Computed values

Sn<sub>3</sub>Te<sub>4</sub> (space group R-3m) was studied in r2SCAN+rVV10, where its phonon mean free path at which the normalized cumulative κ<sub>L</sub> reaches 0.5 (BTE with r2SCAN, T = 300 K) equals 18.3 nm and its proportion of heat-carrying phonon scattering due to four-phonon interactions in an r2SCAN BTE calculation at room temperature equals 8.7 %.
aluminium fluoride (AlF<sub>3</sub>) (space group P4/nmm) was studied in r2SCAN, where its phonon mean free path at which the normalized cumulative κ<sub>L</sub> reaches 0.5 (BTE with r2SCAN, T = 300 K) equals 7.3 nm and its proportion of heat-carrying phonon scattering due to four-phonon interactions in an r2SCAN BTE calculation at room temperature equals 12.0 %.
Y<sub>2</sub>SiP (space group Cmcm) was studied in r2SCAN, where its phonon mean free path at which the normalized cumulative κ<sub>L</sub> reaches 0.5 (BTE with r2SCAN, T = 300 K) equals 64.5 nm and its proportion of heat-carrying phonon scattering due to four-phonon interactions in an r2SCAN BTE calculation at room temperature equals 5.7 %.
ordered In<sub>0.5</sub>Al<sub>0.5</sub>O (space group R-3m) was studied in r2SCAN+rVV10, where its phonon mean free path at which the normalized cumulative κ<sub>L</sub> reaches 0.5 (BTE with r2SCAN, T = 300 K) equals 51.9 nm and its proportion of heat-carrying phonon scattering due to four-phonon interactions in an r2SCAN BTE calculation at room temperature equals 9.4 %.
Within r2SCAN, AgNiF6 (space group P-1) is found to have a phonon mean free path at which the normalized cumulative κ<sub>L</sub> reaches 0.5 (BTE with r2SCAN, T = 300 K) of 13.3 nm and a proportion of heat-carrying phonon scattering due to four-phonon interactions in an r2SCAN BTE calculation at room temperature of 15.9 %.
Ni<sub>3</sub>In<sub>7</sub> (space group Im-3m) was studied in r2SCAN, where its phonon mean free path at which the normalized cumulative κ<sub>L</sub> reaches 0.5 (BTE with r2SCAN, T = 300 K) equals 31.1 nm and its proportion of heat-carrying phonon scattering due to four-phonon interactions in an r2SCAN BTE calculation at room temperature equals 9.5 %.
Zr<sub>3</sub>RhO (space group Cmcm) was studied in r2SCAN+rVV10, where its phonon mean free path at which the normalized cumulative κ<sub>L</sub> reaches 0.5 (BTE with r2SCAN, T = 300 K) equals 31.5 nm and its proportion of heat-carrying phonon scattering due to four-phonon interactions in an r2SCAN BTE calculation at room temperature equals 5.2 %.
Zr<sub>3</sub>Te<sub>4</sub>S<sub>2</sub> (space group P3m1) was studied in r2SCAN+rVV10, where its phonon mean free path at which the normalized cumulative κ<sub>L</sub> reaches 0.5 (BTE with r2SCAN, T = 300 K) equals 44.1 nm and its proportion of heat-carrying phonon scattering due to four-phonon interactions in an r2SCAN BTE calculation at room temperature equals 5.0 %.